Within r²SCAN, TiMnCoSi (space group P42/mmc) is found to have a total magnetic moment per atom of 0.00 μB/atom.

lithium perchlorate (space group P-43m, No. 215) was studied in HSE06, where its calculated bandgap equals 7.80 eV.